rev-vdW-DF2 run on supported Sn_2 cluster on hydroxylated α-Al₂O₃(0001) at a bridging-OH density of 15.3 nm⁻², most favorable adsorption geometry found, cluster unreacted with the surface (remark: the same calculation in r2SCAN+rVV10 missed its lab check) finished: energy released per atom when isolated adatoms aggregate into the cluster (positive if exothermic) = 0.83 eV, E_detach (one atom to an isolated adatom) = 1.65 eV
DFT-PBEsol run on Cu_3/TaC(100) (clean surface), most favorable adsorption geometry found, cluster unreacted with the surface (remark: the same calculation in r2SCAN+rVV10 missed its lab check) finished: energy released per atom when isolated adatoms aggregate into the cluster (positive if exothermic) = 0.65 eV, E_detach (one atom to an isolated adatom) = 0.88 eV, excess energy per atom relative to the bulk metal = 0.82 eV, average binding energy per atom of the supported cluster, free-atom reference (positive = bound) = 3.26 eV